Computed values

Compound  Symmetry  System  Method  Theoretical E_gap [eV]
MnAlTe₄  P2/m, No. 10  two-dimensional structure, 1 monolayer  rev-vdW-DF2  0.00